| Compound | Space group | Functional | Remark | D(E) averaged from about 0.2 eV below to about 0.2 eV above E_F [states/eV per atom] |
|---|---|---|---|---|
| Mg4RhNi | I422 | r²SCAN+rVV10 | doubtful | 0.441 |